Calculated properties

rhombohedral barium titanate (R3m, #160), Ru substitutional on Ba (RuBa) by r2SCAN (remark: this charge state isn't settled) => d_min(Ru–O), q = +6 1.61 angstrom, off-centre displacement of the Ru atom at charge +6 1.08 angstrom
Aurivillius-phase strontium bismuth tantalate (Cmc2_1, #36), Ru substitutional on Bi (RuBi) by HSE06 => d_min(Ru–O), q = -1 1.99 angstrom, off-centre displacement of the Ru atom at charge -1 0.45 angstrom
orthorhombic perovskite lead zirconate (Pbam, #55), Ru substitutional on Zr (RuZr) by r2SCAN => d_min(Ru–O), q = -2 2.12 angstrom, off-centre displacement of the Ru atom at charge -2 0.07 angstrom